DFT results

With r2SCAN on r2SCAN+rVV10 geometries, we obtain for a free-standing (111) film of 6 cation layers cut from polar orthorhombic (Pca21) ZrO2 (polar axis c, with 1 × (OH⁻ added on the positive face and H⁺ added on the negative face), doped with 2 N for O and 1 O vacancy per 46 Å² cell, dopants in the outermost cation layer at the polarization's positive face) (remark: not checked against measurements; includes a lasting rearrangement of the host) a dissolution energy of N from NH₃ with formation of H₂O of 2.094 eV per N.

Calculations on a vacuum-separated Hf₀.₅Zr₀.₅O₂ (111) slab containing 6 cation layers and constructed from the monoclinic structure (space group P21/c) (Hf and Zr in alternate planes, bare, doped with 2 N for O and 1 O vacancy per 49 Å² cell, dopants in the second cation layer) with one-shot HSE06 on r2SCAN+rVV10 orbitals and geometries (remark: not checked against measurements; includes a lasting rearrangement of the host) yield a dissolution energy of N from NH₃ with formation of H₂O of 2.617 eV per N.